At the r²SCAN level, Zn₃Hf₅ in P4/mmm shows a theoretical band-gap energy of 0.00 eV.

At the HSE06+D3 level, Ga₂In₄Te₃Se₃ in P3m1 shows a theoretical band-gap energy of 1.01 eV.

At the N12-SX level, ZnLu₃N in P4/mmm shows a theoretical band-gap energy of 0.00 eV.

According to HISS, Au₈TaZr₃ in Immm (constrained to the TaNb₃Au₈ lattice) has a theoretical band-gap energy of 0.00 eV.

According to optB86b-vdW, Pt₅Cr in Pm (+2.4% [010] uniaxial strain) has a theoretical band-gap energy of 0.00 eV.

At the MVS level, WMoNb₂Se₈ in Pm shows a theoretical band-gap energy of 0.00 eV.

At the GFN1-xTB (tight binding) level, ramsdellite-type titanium(IV) oxide shows a theoretical band-gap energy of 1.97 eV. Measurements on TiO2 (phase not stated) find a band gap of 3.05 eV (at T above 800 K).

According to HSE, YZnPb in P63/mmc (-2.25% biaxial strain in the (11-20) plane) has a theoretical band-gap energy of 0.00 eV.

At the GGA-PBEsol level, Ir3Ga in Fm-3m shows a theoretical band-gap energy of 0.00 eV.

According to r²SCAN, AuCoLa₂C in P4/mmm has a theoretical band-gap energy of 0.00 eV.

At the MS-PBEl level, Co₂Se₃ (dicobalt triselenide) in R3̄ shows a theoretical band-gap energy of 0.00 eV.

According to N12, AgEu in Pnma has a theoretical band-gap energy of 0.00 eV.

At the HSE level, PdBaO₃ in P6₃mc (constrained to the CaPdO₃ lattice) shows a theoretical band-gap energy of 3.29 eV.

According to GGA-PBEsol, Ti₂InYO₇ in Imma has a theoretical band-gap energy of 1.37 eV.

According to HSE12, Mo₁₅Ta in Pm3̄m (+1.5% biaxial strain in (001), no Poisson relaxation) has a theoretical band-gap energy of 0.00 eV.

According to HSE, AgCaSb in Pnma ((001) plane strained biaxially by +1%) has a theoretical band-gap energy of 0.49 eV.